Calculated properties

With LDA, we obtain for hexagonal Sn2CGe (space group P-6m2, No. 187) a N(E) within ~0.2 eV of EF of 0.660 states/eV per atom, a second-order elastic constant C11 of 56.56 GPa, a second-order elastic constant C12 of 123.5 GPa, a second-order elastic constant C13 of 52.49 GPa, a second-order elastic constant C33 of 128.9 GPa and a second-order elastic constant C44 of -5.09 GPa.